1. β-SnS (space group Cmcm), (010) surface, ending in Sn over S, from the bulk band edges: r²SCAN+rVV10 E_vac − E_CBM 3.91 eV; vs experiment: SnS (Pnma): electron affinity = 3.65 eV (single crystal, 300 K, XPS and IPES)
2. W3Se4S2(0001) slab (space group P-6m2, hexagonal), top layer Se, then W, Se and S, from the bulk band edges: HSE06 hybrid DFT E_vac − E_CBM 4.26 eV
3. Cu6Zn3As4S12 (space group R3), (11-20) surface, ending in S over Cu and ZnS, from the bulk band edges: HSE06 hybrid DFT E_vac − E_CBM 4.08 eV
4. Ba2MnSi2O7 (space group C2/c), (010) surface, ending in 2 Ba over 2 O, from the bulk band edges: HSE06 hybrid DFT E_vac − E_CBM -1.00 eV
5. Bi2Ti2O7 (bismuth pyrotitanate) (space group C2/m, monoclinic), (010) face, top layer Bi, then 2 O, from the bulk band edges: r2SCAN meta-GGA E_vac − E_CBM 2.64 eV
6. mawbyite (PbFe2(AsO4)2(OH)2), (20-1) face, top layer O, then O, As, H and O, from the bulk band edges: HSE06 hybrid DFT E_vac − E_CBM 6.02 eV
7. YSc5N6 (space group C2/m), (111) surface, ending in Sc2N2 over YScN2, from the bulk band edges: r2SCAN meta-GGA E_vac − E_CBM 3.18 eV
8. CsUO2(SeO3)Cl(001) slab (space group P21/c, monoclinic), top layer O, then Cs, from the bulk band edges: r2SCAN meta-GGA E_vac − E_CBM 4.22 eV
9. ScCrF6(100) slab (space group Fm-3m, cubic), top layer F, then ScCrF4, from the bulk band edges: r²SCAN+U E_vac − E_CBM 5.20 eV
10. Co2IrO6(001) slab (space group P42/mnm, tetragonal), top layer CoO2, then IrO2, from the bulk band edges: r²SCAN+U E_vac − E_CBM 5.55 eV
11. In2S3 (space group R-3c), (01-12) surface, ending in S over In, from the bulk band edges: r2SCAN meta-GGA E_vac − E_CBM 5.41 eV
12. AgBiZrS4(110) slab (space group Imma, orthorhombic), top layer half a layer of Ag, then S, from the bulk band edges: r2SCAN meta-GGA E_vac − E_CBM 4.51 eV
13. stannite Ag2CdGeSe4(103) slab, top layer Se, then Ge, from the bulk band edges: HSE06 hybrid DFT E_vac − E_CBM 4.96 eV
14. BeBr2 (space group Ibam), (110) surface, ending in Br over Br and 2 Be, from the bulk band edges: r²SCAN+rVV10 E_vac − E_CBM 1.47 eV
15. FeSbS (space group P21/c), (001) surface, ending in Sb over S, from the bulk band edges: HSE06 hybrid DFT E_vac − E_CBM 3.67 eV
16. alpha-Cu3V2O8 (space group P-1), (011) surface, ending in Cu over O, from the bulk band edges: r2SCAN meta-GGA E_vac − E_CBM 5.54 eV
17. AgRh(SO4)2 (space group C2/m), (001) surface, ending in half a plane of Ag over O, from the bulk band edges: HSE06 hybrid DFT E_vac − E_CBM 3.49 eV
18. Nd3TaO7 (space group C2221), (110) surface, ending in O over O and 2 O, from the bulk band edges: r2SCAN meta-GGA (remark: 4f levels left out) E_vac − E_CBM 2.73 eV
19. CsEuBr3 (cesium europium bromide) (space group Pnma, orthorhombic), (010) face, top layer half a layer of CsBr, then Br, from the bulk band edges: HSE06 hybrid DFT E_vac − E_CBM 1.22 eV
20. calcite calcium carbonate(0001) slab (space group R-3c, rhombohedral), top layer half a layer of Ca, then CO3, from the bulk band edges: HSE06 hybrid DFT E_vac − E_CBM -0.42 eV
21. La2MoO6(102) slab (space group I-42m, tetragonal), top layer O (out of LaO), then La (out of LaO) and O, from the bulk band edges: r2SCAN meta-GGA E_vac − E_CBM 2.53 eV
22. NiSc7Cl12(31-42) slab (space group R-3, rhombohedral), top layer Sc, then NiSc5Cl12, from the bulk band edges: r2SCAN meta-GGA E_vac − E_CBM 3.25 eV
23. LaMoO4 (space group Cmcm), (110) surface, ending in 2 O over Mo, from the bulk band edges: r²SCAN+U E_vac − E_CBM 3.71 eV
24. SnV4O12(100) slab (space group C2, monoclinic), top layer 2 O (out of 3 O), then O, O, V, V, O (out of 3 O) and O, from the bulk band edges: r2SCAN meta-GGA E_vac − E_CBM 6.58 eV
25. C6H8MnO4(31-1) slab (space group C2/c, monoclinic), top layer H (out of HCO), then O (out of H2O), H, H (out of HC), C (out of HC), 2 H (out of H2O), C, H, CO (out of HCO) and MnHC2, from the bulk band edges: r²SCAN+rVV10 E_vac − E_CBM 2.30 eV
26. CuMg2InSe4(001) slab (space group Cm, monoclinic), top layer Mg, then Se, from the bulk band edges: r²SCAN+rVV10 E_vac − E_CBM 4.10 eV
27. Cs3AsSe4(010) slab (space group Pnma, orthorhombic), top layer Cs, then Se, from the bulk band edges: r²SCAN+rVV10 E_vac − E_CBM 2.09 eV
28. Mg5CrS6 (space group C2/m), (111) surface, ending in Mg2S2 over MgCrS2, from the bulk band edges: r2SCAN meta-GGA E_vac − E_CBM 3.18 eV
29. K6Ti2O7(001) slab (space group P21/c, monoclinic), top layer O, then K and TiO, from the bulk band edges: r2SCAN meta-GGA E_vac − E_CBM 0.87 eV
30. MnTiSb2O8 (space group Cmmm), (100) surface, ending in 2 O over MnTiSb2O4, from the bulk band edges: r²SCAN+U E_vac − E_CBM 5.45 eV
31. Ba2SeO5(100) slab (space group I4mm, tetragonal), top layer 2 O, then Ba2SeO, from the bulk band edges: HSE06 hybrid DFT E_vac − E_CBM 2.96 eV
32. YBiCu2O2S2 (space group P4mm), (100) surface, ending in YCuOS over BiCuOS, from the bulk band edges: r2SCAN meta-GGA E_vac − E_CBM 3.49 eV